Calculated properties

With PBEsol+U, we obtain for a neutral Fe vacancy in H4FeO2Cl2 in C2/m (36-atom cell) (remark: doubtful) a computed largest energy gap near the Fermi level of 0.651 eV.